| Formula | Symmetry | Case | Theory | Remark | Result |
|---|---|---|---|---|---|
| gallium arsenide | - | Se_As defect, net charge +1 e | r²SCAN | such values missed their lab check, which had only other elements; one k-point can split like atoms by about 0.3 eV | Ga 2p core-electron binding energy shift ΔCEBE referenced to defect-free bulk (initial-state model, mean of 4 atoms at a distance of 2.6 Å from the defect centre) 0.61 eV |
| gallium nitride | - | Cd_Ga–F_N complex, net charge +1 e | r²SCAN | such values missed their lab check, which had only other elements | initial-state Ga 2p core-level shift ΔEB with respect to the perfect crystal for the atom at 2.6 Å from the defect centre 1.21 eV; Ga 2p core-electron binding energy shift ΔCEBE referenced to defect-free bulk (initial-state model, mean of 2 atoms at a distance of 2.7 Å from the defect centre) 1.21 eV; Ga 2p core-electron binding energy shift ΔCEBE referenced to defect-free bulk (initial-state model, mean of 2 atoms at a distance of 3.9 Å from the defect centre) 0.13 eV; Ga 2p core-electron binding energy shift ΔCEBE referenced to defect-free bulk (initial-state model, mean of 2 atoms at a distance of 4.1 Å from the defect centre) 0.12 eV |
| beta-Ga2O3 | C2/m | Hf on Ga's site next to Mg on Ga's site, charge 0, on the Ga site with 6 O at 1.94 to 2.07 Å | r²SCAN | such values missed their lab check, which had only other elements | initial-state Ga 2p core-level shift ΔEB with respect to the perfect crystal for the atom at 2.8 Å from the defect centre 0.01 eV; initial-state Ga 2p core-level shift ΔEB with respect to the perfect crystal for the atom at 4.0 Å from the defect centre -0.15 eV; initial-state Ga 2p core-level shift ΔEB with respect to the perfect crystal for the atom at 4.2 Å from the defect centre -0.20 eV; initial-state Ga 2p core-level shift ΔEB with respect to the perfect crystal for the atom at 4.5 Å from the defect centre -0.26 eV; initial-state Ga 2p core-level shift ΔEB with respect to the perfect crystal for the atom at 4.7 Å from the defect centre 0.18 eV |
| gallium phosphide | - | Cd_Ga–O_P complex, net charge 0 e | r²SCAN | such values missed their lab check, which had only other elements; one k-point can split like atoms by about 0.3 eV | Ga 2p core-electron binding energy shift ΔCEBE referenced to defect-free bulk (initial-state model, mean of 3 atoms at a distance of 2.7 Å from the defect centre) 0.78 eV; P 2p core-electron binding energy shift ΔCEBE referenced to defect-free bulk (initial-state model, mean of 3 atoms at a distance of 3.2 Å from the defect centre) -0.39 eV; P 2p core-electron binding energy shift ΔCEBE referenced to defect-free bulk (initial-state model, mean of 5 atoms at a distance of 3.9 Å from the defect centre) 0.10 eV; Ga 2p core-electron binding energy shift ΔCEBE referenced to defect-free bulk (initial-state model, mean of 2 atoms at a distance of 4.1 Å from the defect centre) -0.17 eV; P 2p core-electron binding energy shift ΔCEBE referenced to defect-free bulk (initial-state model, mean of 3 atoms at a distance of 4.6 Å from the defect centre) 0.08 eV |